Computed values

Mg2Cu2PAs in P-6m2, hexagonal was studied in r2SCAN meta-GGA, where its formation energy equals -0.40 eV/atom.
Within DFT (PBEsol), Ba5AgZn4 in P4/mmm, tetragonal is found to have a lowest optical phonon at the zone centre (negative if imaginary) of 29.11 cm⁻¹.
Within DFT (PBEsol), Mn6NiBi2 in P-62m, hexagonal (-2% biaxial strain parallel to (10-10)) (remark: doubtful) is found to have a spin polarisation near the Fermi level of 20.92 %.
Within DFT (PBEsol), FeCo4Zn2Sn in P4/mmm is found to have a bulk modulus of 189 GPa.
perfluoronaphthalene (C10F8) (at 0.5 GPa) was studied in r²SCAN+D3(BJ), where its lowest optical phonon at the zone centre (negative if imaginary) equals 30.73 cm⁻¹.
Sr2IrPtGa4 in Amm2 (+1.5% biaxial strain in the (001) plane) was studied in DFT-LDA, where its calculated band gap equals 0.00 eV.
In3Ga2AsSb4 in Imm2, orthorhombic was studied in r2SCAN meta-GGA, where its density equals 5.552 g/cm³, its mean distance to the nearest neighbour equals 2.707 Å, its lattice constant a equals 4.447 Å, its lattice constant b equals 4.455 Å, its lattice constant c equals 31.58 Å and its mean distance from the As site to its 4 nearest neighbours equals 2.626 Å.
Within SevenNet-l3i5 (machine-learned potential), NbCoSi in R-3m, rhombohedral is found to have a lowest optical phonon at the zone centre (negative if imaginary) of 122.2 cm⁻¹.
BaSbAs in P21/m, monoclinic was studied in DFT-LDA (remark: doubtful: it includes the strain energy of another functional's geometry), where its formation energy equals -0.81 eV/atom.
PtGeS in Pca21 was studied in DFT (PBEsol), where its hole mass (harmonic mean over directions) equals 0.372 m_e, its shear modulus (Hill average) equals 84.55 GPa, its Young's modulus (Hill average) equals 214.6 GPa, its Poisson's ratio (Hill average) equals 0.269 and its longitudinal speed of sound in a polycrystal equals 5.200 km/s.
Mn2NiMg3 in P4/mmm, tetragonal was studied in DFT (PBEsol), where its formation energy equals 0.24 eV/atom.
tetragonal tungsten(VI) oxide in P4/nmm, tetragonal was studied in r²SCAN50, where its calculated smallest direct gap equals 4.727 eV. Measurements on WO3 (P21/c) find a smallest direct gap of 3.5 eV (direct optical gap, photoelectrochemical).
A 2D sheet of GST124 (GeSb2Te4) (uniaxial strain εxx = +1%, x ∥ shortest lattice vector) was studied in HSE06@PBE (remark: doubtful), where its ionization energy equals 5.19 eV.
Within DFT (PBEsol), CsRbSn2O3 in R-3m, rhombohedral is found to have a bulk modulus of 25 GPa.
HCdOF in Pmn21, orthorhombic was studied in SCAN, where its calculated smallest direct gap equals 2.411 eV.
Within r²SCAN+D3(BJ), Sb3S3O2 in I4/mmm, tetragonal (-1.5% biaxial strain parallel to (001)) is found to have a strain normal to the (001) plane of 1.057 %.